First-principles data

At the PBEsol on r2SCAN+rVV10 geometries level, a shorted capacitor of polar (Pca21) Hf0.5Zr0.5O2 (001) between W(110) electrodes (8 cation planes thick, ordered alloy, bcc W strained to fit the film, abrupt single-domain model, polarization counted from cubic fluorite, with 1/2 O removed and 1/2 N added for each outermost cation at its top interface, polarized away from the top interface) (remark: not checked against measurements; includes any change in the interface's reconstruction) shows an energy change from the stoichiometric interface (relative to O2 and N2 at 0 K, uncorrected) of 1.82 eV per O replaced.

According to ωB97X-D3(BJ), gaseous AlHEt⁻ (singlet, anion of: ethylhydridoaluminium) has a Hirshfeld charge on the Al atom of -0.28 e, a Hirshfeld charge on the lone H on the central Al of -0.27 e and a Hirshfeld charge on the ethyl ligand of -0.44 e.

According to ωB97M-V//ωB97X-D3(BJ), the gas-phase dissociation ZnMe(OSiH3) → ZnMe + SiH3O (remark: not checked against measurements) has a bond dissociation energy at 0 K of 4.66 eV.

At the PBEsol on HSE06 geometries level, the complex formed by a substitutional Ge impurity at the Si site and a missing O atom in quartz (silicon(IV) oxide) (P3221, trigonal) (charge -1, spin 1/2, about C1 symmetry, nucleus: Si with 4 O at 1.57 to 1.63 Å, 3.27 Å from the atom with the most spin) (remark: a lower, rearranged state exists; the isotropic part lacks core polarization) shows an isotropic ²⁹Si hyperfine coupling a of -37.9 MHz and an axial ²⁹Si hyperfine coupling b (A∥ = a + 2b) of -2.57 MHz.

At the r2SCAN+rVV10//rev-vdW-DF2 level, *TiF2 → *TiF + *F on C54-TiSi2(111) (Si-terminated) (remark: the same calculation in rev-vdW-DF2 missed its lab check) shows an activation barrier from the adsorbed reactant of 0.41 eV.

According to r2SCAN+rVV10, Ir/Ir(111), single adatom at an A-type step with alternating Ir and Al edge atoms (remark: this method missed its lab check on metal adatoms; the adatom is metastable, as it's lower once it enters or rearranges the surface; the added element's arrangement is assumed) has an adsorption energy at the step's foot, from the free atom (negative if bound) of -7.165 eV.

According to r2SCAN meta-GGA, an O atom (bonded to 4 In; 2.90 Å from the defect) at an O vacancy (charge +2; the missing O was bonded to 4 In; nearest metals In at 2.0 Å, In at 2.1 Å, In at 2.3 Å, In at 2.6 Å and In at 3.4 Å) in amorphous In-Zn-O with In:Zn = 2:1 (remark: not checked against measurements; a learned potential made the glass; without the cell's charged background, about 0.2 eV higher per unit of positive charge; with the core hole its sign may differ) has an initial-state O 1s binding-energy shift (relative to its element's mean in the defect-free film) of -0.50 eV and an initial-state O 1s binding-energy shift (relative to the same atom without the defect) of -0.02 eV.

According to r2SCAN+rVV10 on rescaled rev-vdW-DF2 geometries, Ni in place of one Sc atom 4.9 Å below the Al/Sc-terminated Al3Sc(111) surface (remark: the same calculation in rev-vdW-DF2 missed its lab check on pure metals) has a substitution energy (Ni taken from ferromagnetic solid Ni, Sc returned to solid Sc) of 2.20 eV.

According to RPBE, CO adsorbed on θ-TaN(0001) terminated by a complete layer of NH at the sites of the next N (coverage 1.12 per nm², intact) (remark: an idealized termination; a bond of the surface opens) has a shortest bond from adsorbate C to surface N of 1.23 Å.

At the r2SCAN+rVV10 with PBEsol's Born charges and ε∞ level, SrTiO3 perovskite with 2 Er on Ti sites and 1 oxygen vacancy per 4 f.u. (lowest arrangement found, stress-free, space group Pm, pseudocubic axes a ≤ b ≤ c, single domain at 0 K and fixed strain) (remark: this method missed its lab check; omits the quantum motion that keeps real SrTiO3 non-polar) shows a lowest principal static permittivity of 18.1, a middle principal static permittivity of 20.2 and a highest principal static permittivity of 27.2.

At the rev-vdW-DF2 level, one phosphorus atom incorporated on the silicon sublattice in the outermost plane of the silicon-terminated (011) face of PtSi (axes b < a < c) (remark: this method missed its lab check on pure metals) shows a substitution energy (P taken from gaseous PH3 minus 3/2 H2, Si returned to solid Si) of -0.31 eV and a segregation energy (from the like site 5.1 Å deep, negative if this site is favored) of -0.96 eV.

According to transition-state theory on r2SCAN+rVV10, MoO2Cl2 adsorbed on a full inhibitor layer of (dimethylamino)trimethylsilane (bound by SiMe3(NMe2) + H* → SiC3H9* + C2H7N; 2.5 per nm²), less one molecule per cell, on amorphous HfO2 surface bearing 6.7 OH groups per nm² (1.19 nm² cell) (remark: not checked against measurements; one patch of a glass that a learned potential made; with estimated vibrations) has a Arrhenius activation energy of molecular desorption (400 °C) of 1.59 eV, a log10 of the prefactor of molecular desorption in s⁻¹ (400 °C) of 18.7, a log10 of the rate constant of molecular desorption in s⁻¹ (250 °C) of 3.4, a log10 of the rate constant of molecular desorption in s⁻¹ (400 °C) of 6.8 and a log10 of the rate constant of molecular desorption in s⁻¹ (550 °C) of 9.0.

At the r2SCAN+rVV10 level, a parallel bilayer of GaS on H-MoTe2 sliding from AbA BccB to AbA CaaC stacking (sites lettered from the bottom, anions in capitals, strained to a common lattice) (remark: not checked against measurements) shows a sliding barrier (out of AbA BccB stacking) of 19.17 meV per unit cell, a sliding barrier per area (out of AbA BccB stacking) of 1.750 meV/Å² and a sliding barrier (out of AbA CaaC stacking) of 9.33 meV per unit cell.

According to transition-state theory on HSE06-D3(BJ)//r2SCAN+rVV10 with a CCSD(T) cluster correction, the reaction GeCl2(g) + Cl* → GeCl3* (insertion in a surface bond) at a surface Si atom on Cl-covered Si(001)-2×1 (2.36 nm² cell) (remark: not checked against measurements) has a log10 of the rate constant of crossing the barrier in s⁻¹ (from the adsorbed state, 800 °C) of 6.7 and a log10 of the rate constant of crossing the barrier in s⁻¹ (from the adsorbed state, 1000 °C) of 7.5.

According to r2SCAN+rVV10//rev-vdW-DF2, O adatom on Mo(110) precovered with 5.3 Br atoms per nm² (1.12 nm² cell) (remark: the same calculation in rev-vdW-DF2 missed its lab check on clean surfaces) has a formation energy (against H2O(g) and H2(g)) of -1.55 eV and a change in adsorption energy from the clean surface (positive if weaker) of 0.36 eV.

According to RPBE//rev-vdW-DF2, the decomposition of adsorbed Al(acac)Cl to adsorbed Al(acac) and an adsorbed chlorine atom on the Al/Ni-terminated (110) surface of NiAl (acac: acetylacetonate) (remark: the top lies below the separated reactants or products) has an activation barrier from the adsorbed reactant of 0.35 eV.

According to transition-state theory on r2SCAN+rVV10, the reaction Hf-N + NH3 → Hf-NH2 + H-N of one molecule with one Hf-N bond in amorphous Hf2Si2O5N2 (at one 2.01 Å bond picked for a low transition state and for a low product, with the attacked Hf bonded to 4 O and 2 N, and the leaving N to 2 Si and 1 Hf at angles of 121° and 138° to the bond) (remark: not checked against measurements; a learned potential made the glass; other bonds change too; may be several orders of magnitude too high; the search is unsure in glasses with a metal; rough, as the saddle's unstable mode wasn't resolved; the attacked bond doesn't fully break; a higher saddle may lie on the way; no tunnelling or back reaction) has a log10 of the rate per bond in s⁻¹ (in equilibrium with the gas at 1 bar, 25 °C) of -5.9.

At the rev-vdW-DF2 level, the reaction SiH3SiH2SiH2* → SiH2SiH2* + SiH3* on Ni/Si-terminated NiSi(111) shows a Si-Si distance in the transition state (breaking bond) of 3.12 Å, a magnitude of the transition state's imaginary frequency (rigid slab) of 71 cm-1, a net Bader charge on the adsorbate in the transition state of 0.26 e and a zero-point correction to the forward barrier of -0.02 eV.

According to ωB97M-V without VV10//ωB97X-D3(BJ), gaseous TiH2Cl2 (name: dichlorodihydridotitanium) has a dipole moment of 0.28 D.

According to r2SCAN+rVV10//rev-vdW-DF2, the fragmentation of surface-bound MoO2(NH3)Cl into surface-bound MoO2Cl and NH3 on the (001) face of beta-Mo2N terminated by molybdenum and nitrogen (remark: this method puts whole depositions too far uphill; the program warned about an electronic state) has a reaction energy (each species adsorbed separately) of -0.03 eV.

At the r2SCAN meta-GGA level, an O atom (bonded to 2 In and 1 Ga; 2.26 Å from the defect) at an O vacancy (charge +2; the missing O was bonded to 1 In and 2 Ga; nearest metals Ga at 2.3 Å, In at 2.5 Å, Ga at 2.6 Å, In at 3.1 Å and In at 3.6 Å) in amorphous In-Ga-Zn oxide (In:Ga:Zn = 2:1:1) (remark: not checked against measurements; a learned potential made the glass; without the cell's charged background, about 0.2 eV higher per unit of positive charge; with the core hole its sign may differ) shows an initial-state O 1s binding-energy shift (relative to its element's mean in the defect-free film) of -0.07 eV and an initial-state O 1s binding-energy shift (relative to the same atom without the defect) of 0.04 eV.

At the optB88-vdW//r2SCAN+rVV10 level, the reaction Hf(NMe2)4 → Hf(NMe2)3* + NMe2* (Hf(NMe2)4 = tetrakis(dimethylamido)hafnium) on clean CoSi2(111) terminated by a Si-Co-Si trilayer (1.10 nm² cell) (remark: not checked against measurements) shows a reaction energy (from the separated reactants to the adsorbed products) of -2.79 eV.

At the r2SCAN meta-GGA level, an O atom (bonded to 1 In and 3 Zn; 3.99 Å from the defect) at an O vacancy holding two H (charge +2; as one H on metal and a hydroxyl; the missing O was bonded to 1 In and 2 Zn; nearest metals Zn at 1.9 Å, In at 2.2 Å, Zn at 2.4 Å, In at 3.1 Å and Zn at 3.6 Å) in amorphous In-Ga-Zn oxide (In:Ga:Zn = 2:1:3) (remark: not checked against measurements; a learned potential made the glass; without the cell's charged background, about 0.2 eV higher per unit of positive charge; with the core hole its sign may differ) shows an initial-state O 1s binding-energy shift (relative to its element's mean in the defect-free film) of -0.01 eV and an initial-state O 1s binding-energy shift (relative to the same atom without the defect) of 0.08 eV.

According to HSE06 + Boltzmann transport with a constant relaxation time, K4Au7Ge2 (R-3m, rhombohedral) (r2SCAN structure) (remark: the same calculation in r2SCAN missed its lab check on Hall coefficients for a constant mean free path) has an ordinary weak-field Hall coefficient at 295 K (negative if electron-like) (field along a) of -2.39 ×10⁻¹⁰ m³/C, an ordinary weak-field Hall coefficient at 295 K (negative if electron-like) (field along c) of -23.7 ×10⁻¹⁰ m³/C and an ordinary weak-field Hall coefficient at 295 K (negative if electron-like) (averaged over directions) of -9.49 ×10⁻¹⁰ m³/C.

According to rev-vdW-DF2, the AlCl3/Ru(0001) adsorption system (remark: some starts fell apart, so it may be short-lived) has a zero-point energy change on adsorption of 0.01 eV, a net Bader charge on the adsorbate of 0.05 e, a work function change on adsorption (one adsorbate per 1.02 nm²) of 0.47 eV and a highest harmonic wavenumber of the adsorbate of 511 cm-1.

According to ωB97X-D3(BJ), the gas-phase ligand exchange Al(CH3)2Cl + AlH3 → AlH(CH3)Cl + AlH2(CH3) has a Al-H distance (new bond in the first product) of 1.58 Å, a Al-H Mayer bond order (new bond in the first product) of 0.95, a Hirshfeld charge on the Al in the first product of 0.55 e, a Al-C distance (new bond in the second product) of 1.95 Å, a Al-C Mayer bond order (new bond in the second product) of 1.07 and a Hirshfeld charge on the Al in the second product of 0.52 e.

According to transition-state theory with Eckart tunneling on PW6B95-D3(BJ)//ωB97X-D3(BJ), the gas-phase ligand-exchange reaction AlF3 + SiH2I2 → AlF2I + SiH2FI (remark: not checked against measurements; overstated, as the saddle lies below the reactants) has a log10 of the rate constant in cm³ molecule⁻¹ s⁻¹ (100 °C, high-pressure limit) of -12.9, a log10 of the rate constant in cm³ molecule⁻¹ s⁻¹ (200 °C, high-pressure limit) of -13.3, a log10 of the rate constant in cm³ molecule⁻¹ s⁻¹ (300 °C, high-pressure limit) of -13.4 and a log10 of the rate constant in cm³ molecule⁻¹ s⁻¹ (400 °C, high-pressure limit) of -13.5.

At the ωB97M-V//PBE0-D3(BJ) level, the gas-phase reaction Zr(CF3)(OMe)3 → Zr(CF3)(OMe)2 + OMe (remark: not checked against measurements; a species has a lower, rearranged form) shows a bond dissociation enthalpy at 298 K of 470.5 kJ/mol, a Gibbs energy of reaction at 298 K and 1 bar of 419 kJ/mol, a Gibbs energy of reaction at 500 K and 1 bar of 381 kJ/mol and a Gibbs energy of reaction at 700 K and 1 bar of 342 kJ/mol.

At the ωB97M-V/C-PCM//B3LYP-D4 level, the aqueous cleavage of the Ge-Ge bond of GeH2(GeH3)-GeH3 (a cluster model of germanium) by HF with acetic acid (3 further explicit waters, etchant at 1 mol/L, its parts already together, direct path with no adduct) (remark: this method missed its lab check; the change with temperature is unreliable; ωB97M-V's barriers for Ge and SiGe are far above those from measured etch rates) shows a log10 of the Eyring rate per bond in s⁻¹ (80 °C, 1 mol/L of preassociated etchant) of -13.9.

At the r2SCAN-D4/SMD//B3LYP-D4 level, the wet-etch reaction in which OH⁻(aq) breaks the Si-Si bond of silicon native oxide modeled as a SiH(OSiH3)2-SiH3 cluster (3 further explicit waters, etchant at 1 mol/L, associative path) (remark: this method missed its lab check) shows a Gibbs energy of the reactant complex relative to the separated reactants (25 °C) of 39.8 kJ/mol, a Gibbs energy of the first intermediate relative to the separated reactants (adduct, 25 °C) of -3.7 kJ/mol, a Gibbs energy of the second transition state relative to the separated reactants (Si-Si breaks, 25 °C) of 16.5 kJ/mol, a Gibbs energy of the second intermediate relative to the separated reactants (with the bond broken and a new group on the center, 25 °C) of -15.1 kJ/mol and a Gibbs energy of the product complex relative to the separated reactants (25 °C) of -129.6 kJ/mol.

According to DFT-LDA, wurtzite-type Al0.75Sc0.25N with calcium substituted on 4.17% and zirconium on 4.17% of the cation sites (stress-free, one quasi-random Al32Sc12Zr2Ca2N48 cell) (remark: not checked against measurements) has a lattice constant a of 3.255 Å and a lattice constant c of 4.956 Å.

At the transition-state theory on optB88-vdW//r2SCAN+rVV10 level, tricarbonyl(cycloheptatriene)molybdenum adsorbed on a full inhibitor layer of ethanol (bound by EtOH + OH* → C2H5O* + H2O; 5.4 per nm²) on amorphous Al2O3 surface bearing 7.2 OH groups per nm² (1.11 nm² cell, gas at 10 Pa) (remark: not checked against measurements; one patch of a glass that a learned potential made; the slab has a lower form; with estimated vibrations) shows a log10 of the equilibrium fractional coverage by the intact molecule, ignoring reactions (250 °C) of -6.6.